Simulation summary

| Compound | Symmetry | Case | Functional | Remark | Result |
|---|---|---|---|---|---|
| Cs2SnGe3O9 | P63/m | - | r²SCAN | - | theoretical E$_{g}$ (direct) 3.77 eV; bandgap calculated with spin–orbit coupling (SOC) 3.59 eV |
| SrLaTa$_{2}$O$_{3}$N$_{3}$ | P1 | mobile holes (h⁺) | r2SCAN + spin-orbit coupling | - | maximum PF/τ at 300 K 14 ×10¹⁰ W/(m K² s); maximum PF/τ at 600 K 28 ×10¹⁰ W/(m K² s); maximum PF/τ at 900 K 37 ×10¹⁰ W/(m K² s) |
| TiRhAs | F-43m | - | r²SCAN | - | c$_{v}$ at 298 K 0.304 kJ/(kg K) |
| Sr$_{2}$LuRuO$_{6}$ double perovskite | - | - | r²SCAN | - | average phonon frequency of the Sr atoms 126 cm-1; average phonon frequency of the Lu atoms 146 cm-1; average phonon frequency of the Ru atoms 273 cm-1; average phonon frequency of the O atoms 397 cm-1 |
| Ba$_{2}$AuAs | Fm-3m | calculated at 300 K | r2SCAN+rVV10 | - | median mean free path of heat carriers 4.3 nm; median group velocity of heat-carrying phonons 1.4 km s⁻¹; median relaxation time of heat-carrying phonons 4.0 ps |
| Mg$_{2}$HfZrN$_{4}$ | P2/m | calculated at 300 K | r²SCAN | - | phonon frequency below which 50% of the heat is carried for a grain size of 100 nm 138 cm-1; phonon frequency below which 90% of the heat is carried for a grain size of 100 nm 392 cm-1 |
| AgGaAl4S8 | P-42m | at 600 K | r²SCAN | - | phonon frequency at which cumulative κ$_{lat}$ reaches 50% of the total 92 cm-1; phonon frequency at which cumulative κ$_{lat}$ reaches 90% of the total 308 cm-1 |
| In3O2F5 | Pnma | at 300 K | r²SCAN | - | median mean free path of heat carriers 15 nm; median group velocity of heat-carrying phonons 2.6 km s⁻¹; median relaxation time of heat-carrying phonons 4.6 ps |
| Cu2CdSnTe2Se2 | Fmm2 | - | r2SCAN + spin-orbit coupling | The undoped crystal's own electrons and holes change the coefficient by 10 μV/K or more up to 10¹⁹ per cm³ at 300 K, up to 10²⁰ at 600 K and up to 10²⁰ at 900 K, and the second set's often at heavier doping and lower temperature too. Those values, of which some even have their sign reversed, hang on the overlap, and on giving electrons and holes the same relaxation time. r2SCAN can close a real gap. HSE06 gives these bands a gap of 0.39 eV | S$_{undoped}$(300 K) with DOS scattering -82 μV/K; S$_{undoped}$(600 K) with DOS scattering -82 μV/K; S$_{undoped}$(900 K) with DOS scattering -75 μV/K |
| SrIn$_{2}$P$_{2}$ | P6$_{3}$/mmc | - | r2SCAN and r2SCAN+rVV10 | - | highest LO frequency of the IR-active modes 320 cm-1 |
| TbSF | P4/nmm | calculated at 600 K | r²SCAN | - | phonon thermal conductivity (κ$_{ph}$) 2.6 W/m-K; monoisotopic lattice thermal conductivity 2.6 W/m-K; phonon thermal conductivity for a grain size of 100 nm 2.1 W/m-K; lattice thermal diffusivity 1.1 mm²/s; constant-volume heat capacity 2.47 MJ/(m³ K); anharmonic phonon line width in % of frequency (heat-capacity-weighted average) 5.2 |
| LaBiO4 | P21/c | - | r²SCAN | - | single-axis rms displacement u$_{rms}$ (La, 298 K) 0.073 Å; single-axis rms displacement u$_{rms}$ (Bi, 298 K) 0.061 Å; single-axis rms displacement u$_{rms}$ (O, 298 K) 0.094 Å |